polar o-phase of ZrO2 (Pca2₁), biaxial strain -3% in the (011) film plane, domain-wall-free polarization switching through the t-phase; r²SCAN+rVV10; average anion displacement during polarization switching, measured against the cations: 0.609 Å; effective charge per anion over the polarisation reversal path: -2.01 e